According to RPBE, a near-interface N dangling bond with three Ga back bonds for SiO$_{2}$ on polar-oriented GaN (1.0 Å into the GaN from interface 2, the N face, (000-1), of GaN against SiO2, total charge 0, reaction: N• + H2 → N-H + H) (remark: one path at one site in one model; not checked against measurements) has an apparent reaction barrier measured from the isolated neutral dangling bond and gaseous H$_{2}$ of 1.36 eV and a reaction energy for infinitely separated reactants and products of 0.21 eV.
According to HISS, a twofold-coordinated N with a dangling bond (bonded to two Si) near Si$_{3}$N$_{4}$/Al$_{0.25}$Ga$_{0.75}$N interfaces on polar Al$_{0.25}$Ga$_{0.75}$N faces (1.8 Å into the amorphous Si3N4 from interface 2, the N face, (000-1), of Al0.25Ga0.75N against Si3N4, total charge 0, reaction: among the atoms of N• + H2, a step that breaks N-H and N-H and forms N-Si, N-H and Si-H) (remark: one path at one site in one model; a more direct path may be much lower; the dangling bond's spin starts on another atom; more than one step, with one saddle converged; not checked against measurements) has an apparent reaction barrier measured from the isolated neutral dangling bond and gaseous H$_{2}$ of 0.09 eV.